Calculated properties

DFT-PBE run on Ge2N2O (space group Cmc21), (010) surface, 5.8 Å film finished: E_vac − E_VBM = 6.39 eV